First-principles data

r2SCAN with half a core hole predicts that an O atom (of a hydroxyl; neighbours In at 2.10 Å (which has 5 O), Zn at 2.14 Å (4 O), Zn at 2.23 Å (4 O); H at 0.975 Å; 0.97 Å from the defect) at interstitial H (charge +1; as a hydroxyl; nearest metals Zn at 2.3 Å, Zn at 2.6 Å, In at 2.7 Å, Ga at 2.7 Å and Zn at 2.7 Å) in InGaZnO$_4$ quenched into the amorphous state at 270 K ps⁻¹ (1 eV broadening, energy scale calibrated to ZnO's measured peak) (remark: not checked against measurements; a learned potential made the glass) has an oxygen K-edge photoabsorption cross section at peak 1 of 3 of 0.80 Mb, a σ$_{peak}$ (O K-edge, 2nd of 3 peaks) of 1.36 Mb and an O K-edge XANES peak cross-section (peak 3 of 3) of 1.15 Mb.
DFT-PBEsol gives a single Pt adatom on Rh(111) under 1.5% of biaxial tension (remark: not checked against measurements) a minimum activation energy for surface diffusion by hopping of 0.178 eV.
r2SCAN+rVV10 gives a freestanding ZrO$_2$ membrane with (001) faces and 6 cation layers, derived from the monoclinic P21/c polymorph (2×1 cell, bare, doped with 1 Ba for Zr and 1 O vacancy per 54 Å² cell, dopants in the outermost cation layer) (remark: not checked against measurements) an average effective coordination number of Ba of 4.3, an average Ba bond length of 2.608 Å, an average Bader charge of Ba of 1.60 e, a minimum Ba–oxygen vacancy separation of 1.92 Å and an avg. bond-vector change (far from dopants) of 0.04 Å.
rev-vdW-DF2 predicts that the band of the C-O stretch of CO bonded to Ru (mixed with the C-O stretch of CO bonded to W; one mode per cell) at the reacting site before the step W(CO)5* → W(CO)4* + CO* (earlier: W(CO)6 dissociates at its bond to CO) on Ru(0001) (clean) (1.0 nm² cell) (remark: such values missed their lab check in r2SCAN+rVV10) has a harmonic frequency ω of 1959 cm^-1.